Calculated properties

compound	space group	system	functional	remark	result
gas-phase dissociation SiH2MeCl → SiH2Me + Cl	-	-	B2GP-PLYP-D3(BJ)//ωB97X-D3(BJ)	not checked against measurements	energy required to break the bond at T = 0 K 4.74 eV
W adatom on Rh(100)	-	-	r2SCAN+rVV10	this method missed its lab check on metal adatoms; the program warned about an electronic state; one such structure, met by chance	adsorption energy from the free atom, once it has entered or rearranged the surface -7.788 eV
CH3NC(CH3)NCH* + O* -> CH3NC(CH3)NC* + OH* on Ru (10-15)	-	-	rev-vdW-DF2	-	TS C···H distance (bond cleavage) 1.78 Å; H-O bond length in the transition state (forming bond) 1.04 Å; absolute value of the transition-state imaginary frequency, frozen slab 48 1/cm; net charge on the adsorbate at the saddle point (Bader partitioning) -1.20 e; zero-point energy correction to the forward activation energy -0.07 eV
amorphous InGaZnO4	-	In atom (bonded to 5 O and 1 H; to 6 O without the defect; 2.35 Å from the defect) at an O vacancy holding one H (charge -1; as H on metal; the missing O was bonded to 3 In and 1 Ga; nearest metals Ga at 1.5 Å, Zn at 1.9 Å, Ga at 2.2 Å, Zn at 3.2 Å and Ga at 3.3 Å)	HSE06 on r2SCAN geometries	such values missed their lab check, which had only other elements; a learned potential made the glass; metals trap two of the electrons, and in HSE06 such forms are almost never as stable as charge +1	¹¹⁵In C_Q -196 MHz
CH3OH(ads) → CH3O(ads) + H(ads) on RhAl(110) with mixed Al/Rh termination	-	-	harmonic transition-state theory on r2SCAN+rVV10//rev-vdW-DF2	the same calculation in rev-vdW-DF2 missed its lab check on barriers	log₁₀ of the forward rate constant kf (s⁻¹) at 200 °C 8.6; log₁₀ of the forward rate constant kf (s⁻¹) at 300 °C 9.3; log₁₀ of the forward rate constant kf (s⁻¹) at 400 °C 9.8; log10 of the reverse reaction rate per site in s⁻¹ at unit coverages and 300 °C 1.8; log₁₀ of the surface reaction probability per collision from the gas phase at 300 °C -0.5
α-cristobalite SiO2(101) with a single-silanol density of 4.9 nm⁻²	-	band of the Hf-O stretch of OH bonded to Hf (mixed with the motion of the slab's own bonds; the highest in wavenumber of 3 such; one mode per cell) at the reacting site before the step Hf-O-H* + HfCl4 → Hf-O-HfCl3* + HCl (earlier: HfCl4 binds at O-H and loses Cl as HCl, then H2O replaces the grafted group's Cl with OH, releasing HCl (three times)), 1.6 nm² supercell	PBEsol	not checked against measurements; less sure, as it couples to atoms that were held	integrated IR absorption intensity per cell, polarised along the surface normal 79 km/mol
SiCl4 adsorbed on bare InP(110)	-	coverage 0.68 per nm², intact	r2SCAN+rVV10	at best metastable, as a reacted form is lower in r2SCAN+rVV10	sum of the net atomic Bader charges over the adsorbate -0.01 e; vacuum level shift ΔE_vac due to adsorption -0.34 eV
AlCl3 on rutile GeO2(110) with a fluorinated surface of 5.6 terminal and 5.6 bridging F per nm²	-	coverage 0.93 per nm², reacted: split into AlFCl2 (with F from the surface, on F) and Cl (on Ge), 1 Al-Cl bond opened	HSE06-D3//r2SCAN+rVV10	not checked against measurements; depends on the slab's thickness; counts from the monomer, though the vapour can be largely dimers; other products may be lower	reactive chemisorption energy, gas-phase reference (negative = exothermic) -1.10 eV
Si-doped wurtzite Al0.75Sc0.25N with Si on 12.5% of cation sites and charge-compensating vacancies on 4.17% of cation sites	-	zero stress, single Al28Sc12Si6N48 SQS, homogeneous polarization switching via the nonpolar h-BN-like phase	r2SCAN+rVV10	-	mean anion displacement relative to the cations 1.048 Å; effective charge per anion over the polarization reversal path -3.02 e
beta-Si3N4 (0001) with 6.0 OH and 6.0 NH groups per nm²	-	reaction O-[C4H12NSi]* + HfCl4 → O-HfCl3* + [C4H12NSi]Cl at a full inhibitor layer of bis(dimethylamino)dimethylsilane (bound by SiMe2(NMe2)2 + H* → SiC4H12N* + C2H7N; 2.0 per nm²), less one molecule per cell,, 1.50 nm² surface unit cell	rev-vdW-DF2//r2SCAN+rVV10	not checked against measurements; the slab has a lower form	ΔETS (vs. separated reactants) 2.12 eV; transition-state energy relative to the adsorbed state 3.56 eV; energy of the adsorbed products relative to the separated reactants -0.19 eV; reaction energy from the separated reactants to the separated products 0.51 eV
otherwise hydrogen-covered silicon (001)-(2×1) surface	-	reaction SiH2(g) → SiH2* (addition to dangling bonds; the Si atom bridges the two sites) at the two atoms of one dimer (bare Si and bare Si), surface cell area 2.36 nm²	r2SCAN+rVV10	-	length of the shorter of the two new Si–Si bonds in the product 2.32 Å; final-state Si–Si bond length for the longer of the two newly formed bonds 2.32 Å
the gas-phase dissociative ionization e⁻ + HNMe2 → NHMe⁺ (rearranged) + CH3 + 2 e⁻	-	parent molecule: dimethylamine	B2GP-PLYP-D3(BJ)//ωB97X-D3(BJ)	this method's mean absolute error is over its lab check's limit	0 K thermochemical limit for the reaction 9.29 eV
nickel-doped ZrO2 in the polar Pca2_1 phase, Ni on 6.25% of cation sites with compensating V_O on 3.12% of O sites	-	stress-free, one Zr30Ni2O62 SQS, monodomain, 1 = long axis, 3 = polarization direction with fluorite as the nonpolar reference	HSE06	not checked against measurements	piezoelectric coefficient d33 -0.5 pm/V; piezoelectric coefficient d31 -2.4 pm/V; piezoelectric coefficient d32 -2.7 pm/V; piezoelectric coefficient d15 -1.9 pm/V; piezoelectric coefficient d24 9.8 pm/V; d33,f piezo coefficient of a clamped thin film (c-axis direction) -1.95 pm/V
otherwise hydrogen-covered silicon (001)-(2×1) surface	-	reaction GeCl4(g) → GeCl3* + Cl* (dissociative adsorption; GeCl3 goes to the Si atom and Cl to the Ge atom) at neighbouring atoms of two dimers in one row (bare Si and bare Ge), surface cell area 2.36 nm²	HSE06-D3(BJ)//r2SCAN+rVV10	not checked against measurements	reactant adsorption energy (negative if bound) -0.55 eV; E(product) − E(separated reactants) -3.09 eV; energy of the product at the best site found, relative to the separated reactants -3.42 eV
an N vacancy near the interface of Si3N4 on the polar faces of GaN	-	6.0 Å into the GaN from interface 2, the N face, (000-1), of GaN against Si3N4, at a site bonded to 4 Ga	TASK	one site in one model; the same calculation in HSE06 missed its lab check	energy of the +1/0 transition level relative to the valence-band edge of GaN 2.66 eV; energy of the 0/-1 transition level relative to the valence-band edge of GaN 2.74 eV
one tin atom incorporated on the aluminum sublattice of IrAl at 4.4 Å below the Al/Ir-terminated (110) face	-	-	rev-vdW-DF2	-	height of the tin atom over the uppermost atoms of the pristine surface -4.34 Å; displacement Δr of Sn from its nominal lattice site 0.05 Å; distance between Sn and the closest Ir atom 2.62 Å; distance between Sn and the closest Al atom 3.02 Å; Bader charge on Sn 0.95 e; maximal displacement magnitude among host atoms 0.13 Å
an isolated pair of neutral Rb and Te atoms	-	lowest electronic state found, relative to the separate atoms	scalar-relativistic CCSD(T)	not checked against measurements	interatomic potential at 0.4 Å 5346.3 eV; interatomic potential at 0.45 Å 3796.0 eV; interatomic potential at 0.5 Å 2791.0 eV; interatomic potential at 0.6 Å 1621.8 eV; interatomic potential at 0.7 Å 980.2 eV; interatomic potential at 0.8 Å 596.0 eV
gaseous Hf(MeCp)(NMe2)2⁻	-	singlet, anion of: bis(dimethylamido)(methylcyclopentadienyl)hafnium	ωB97X-D3(BJ)	more diffuse functions might bind the anion more	zero-point vibrational energy (ZPVE) 7.403 eV
wurtzite-structure GaN containing 16.7 at.% magnesium and 16.7 at.% zirconium relative to total cations	-	(0001) growth plane, 0% biaxial strain, disorder represented by a single quasi-random Ga32Mg8Zr8N48 supercell	r²SCAN	not checked against measurements	lattice constant a 3.293 Å; lattice constant c 5.224 Å
S-Al2CuMg	-	-	r2SCAN + Boltzmann transport	this method missed its lab check	a-axis electron mean free path at 295 K, ρλ/ρph 20.2 nm; b-axis electron mean free path at 295 K, ρλ/ρph 18.2 nm; λc at 295 K, electron mean free path from (ρλ)_c/ρph,c 20.2 nm; a-axis electron mean free path at 295 K (current-weighted average) 22.4 nm; current-weighted average electronic mean free path in the b direction at 295 K 20.1 nm; c-axis electron mean free path at 295 K (current-weighted average) 22.4 nm
dehydrogenation of CH3OH* to CH3O* by adsorbed N,N'-dimethylacetamidinate to form the adsorbed amidine on Ir(111)	-	HMe-amd: N,N'-dimethylacetamidine, Me-amd: N,N'-dimethylacetamidinate	harmonic transition-state theory on RPBE//rev-vdW-DF2	-	log10 of the forward rate constant in s⁻¹ at 200 °C, per site at unit coverages 2.5; log10 of the forward rate constant in s⁻¹ at 300 °C, per site at unit coverages 4.1; log10 of the forward rate constant in s⁻¹ at 400 °C, per site at unit coverages 5.2
isolated neutral Ca–Sc diatomic system	-	lowest electronic state found, head-on collision, vs. center-of-mass energy	scalar-relativistic LDA	not checked against measurements	closest-approach distance at 1 eV 1.982 Å; closest-approach distance at 3 eV 1.784 Å; closest-approach distance at 10 eV 1.516 Å; closest-approach distance at 30 eV 1.252 Å; closest-approach distance at 100 eV 0.948 Å; closest-approach distance at 300 eV 0.714 Å
elementary step CH2CH* → C2H2* + H* over the silicon-terminated (021) facet of C49-phase TiSi2 (axis convention a < c < b)	-	-	harmonic transition-state theory on RPBE//rev-vdW-DF2	-	log₁₀ of the forward rate constant kf (s⁻¹) at 200 °C 4.9; log₁₀ of the forward rate constant kf (s⁻¹) at 300 °C 6.3; log₁₀ of the forward rate constant kf (s⁻¹) at 400 °C 7.2; log10 of the reverse reaction rate per site in s⁻¹ at unit coverages and 300 °C 7.7
eighth transition state in the aqueous cleavage of the Si-N bond of Si(NH2)2(OH)-NHSiH3 (a cluster model of silicon nitride) by water (helped by H2PO4⁻)	-	3 further explicit waters, etchant at 1 mol/L, associative path; at this point: Si-N breaks	B3LYP-D4/C-PCM	-	r(Si–N_leaving) 2.508 Å; imaginary-mode frequency νi (magnitude) 134 1/cm
Lu5Sn3	P6_3/mcm	cell and coordinates from the r²SCAN meta-GGA	r2SCAN + Boltzmann transport with a constant relaxation time	this method missed its lab check on Hall coefficients for a constant mean free path; may not be converged	ordinary low-field Hall coefficient RH for B ∥ a at 295 K (negative for electrons) -19.9 ×10⁻¹⁰ m³/C; low-field ordinary RH (295 K, H ∥ c) -8.99 ×10⁻¹⁰ m³/C; ordinary RH at 295 K (low-field limit, directional average, negative if electron-like) -16.3 ×10⁻¹⁰ m³/C
gaseous Ru(PF3)3	-	name: tris(trifluorophosphine)ruthenium	B2GP-PLYP-D3(BJ)//ωB97X-D3(BJ)	a ground state's spin is unsure	singlet–triplet electronic energy gap (ET − ES) 0.26 eV
gas-phase dissociation RuCpH → RuCp + H	-	-	PBE0-D3(BJ)//ωB97X-D3(BJ)	not checked against measurements	energy required to break the bond at T = 0 K 3.08 eV
substrate-free HfO2 film with a thickness of 8 cation layers, cut parallel to the (011) plane of the polar Pca21 crystal	-	polar axis along c, 3 NH3 adsorbed on each surface per 37 Å² cell	PBEsol on r2SCAN+rVV10 geometries	not checked against measurements; includes the effect of the field from its faces' net charge	slab energy in excess of the bulk crystal and free NH3 at 0 K, divided by the total area of both surfaces 0.424 J/m²; E − E_ref (ref.: bulk monoclinic P21/c with isolated NH3 at 0 K) 182.7 meV per cation
La on Ta's site in amorphous Ta50Si20N30	-	mean over sites	PBEsol on r2SCAN geometries	not checked against measurements; a learned potential made the glass	substitutional formation energy referenced to bulk La and bulk Ta 0.77 eV
clean Mo(110)	-	MoOCl4 adsorbed on a full inhibitor layer of aniline (bound by aniline → C6H6N* + ½ H2; 2.6 per nm²), less one molecule per cell,, 1.54 nm² surface unit cell	transition-state theory on r2SCAN+rVV10	not checked against measurements; with estimated vibrations	Arrhenius activation energy for molecular desorption (400 °C) 6.03 eV; log10(ν_des / s⁻¹) for desorption of the intact molecule at 400 °C 17.6; common logarithm of k_des in s⁻¹ for the molecularly adsorbed species leaving intact at 250 °C -40.6; common logarithm of k_des in s⁻¹ for the molecularly adsorbed species leaving intact at 400 °C -27.6; common logarithm of k_des in s⁻¹ for the molecularly adsorbed species leaving intact at 550 °C -19.4
vacancy of Sn beside a vacancy of S in free-standing monolayer 1T-SnS2	-	-	dielectric-dependent range-separated hybrid r2SCAN	a further charge may be stable	most stable charge state for EF at midgap 0.00 e; q_max (stable charge states) 2 e; lowest stable charge state -2 e
hydrolytic Si–N scission mediated by aqueous H3PO4 in a Si(NH2)2(OH)-NH2 cluster representing silicon nitride	-	with 3 extra explicit water molecules and 1 M etchant, via an associative route other than the lowest route identified	ωB97M-V/C-PCM//B3LYP-D4	this method missed its lab check; ωB97M-V's Si-N barriers are far below those from measured etch rates	Gibbs free energy of activation ΔG‡ at 25 °C for the greatest climb from the reactants or any previously reached minimum 31.9 kJ/mol